DFT (PBEsol) predicts that a neutral Ta-site vacancy in trigonal tantalum digermanide [P3112] (supercell of 27 atoms) has an average outward movement of the atoms coordinating the defect site of -0.058 Å and a maximum atomic displacement in the host lattice of 0.142 Å.

r2SCAN meta-GGA gives a neutral Sn-site vacancy in hexagonal YRh3Sn2 [P6mm] (supercell of 36 atoms) an average outward movement of the atoms coordinating the defect site of 0.007 Å and a maximum atomic displacement in the host lattice of 0.180 Å.

r2SCAN meta-GGA predicts that a neutral Ni-on-Rh antisite in NiRh2Al3 [P-3m1] (36-atom cell) has an average outward movement of the atoms coordinating the defect site of -0.048 Å and a maximum atomic displacement in the host lattice of 0.071 Å.

r2SCAN meta-GGA predicts that a neutral In-site vacancy (next to 12 Ag) in monoclinic Ag10In3SnSb2 [Pm] (supercell of 32 atoms) (remark: doubtful: a label or description may not fit the structure that was computed) has an average outward movement of the atoms coordinating the defect site of -0.254 Å.

DFT (PBEsol) gives a neutral Cl-site vacancy in tetragonal TmBi2O4Cl [P4/mmm] (supercell of 32 atoms) an average outward movement of the atoms coordinating the defect site of 0.001 Å and a maximum atomic displacement in the host lattice of 0.032 Å.

r2SCAN meta-GGA gives a neutral Cs-site vacancy in rhombohedral CsCrSe2 [R-3m] (supercell of 52 atoms) an average outward movement of the atoms coordinating the defect site of -0.084 Å and a maximum atomic displacement in the host lattice of 0.170 Å.

r2SCAN meta-GGA predicts that a neutral Zn-on-Mg antisite (next to 8 Mg and 4 Zn) in Mg5ZnIn2 [C2/m] (32-atom cell) has an average outward movement of the atoms coordinating the defect site of -0.058 Å and a maximum atomic displacement in the host lattice of 0.134 Å.

r2SCAN meta-GGA predicts that a neutral Pt vacancy (next to 2 Au, 8 Pt and 2 Sn) in Pt6AuSn [P4/mmm] (32-atom cell) has an average outward movement of the atoms coordinating the defect site of -0.059 Å and a maximum atomic displacement in the host lattice of 0.127 Å.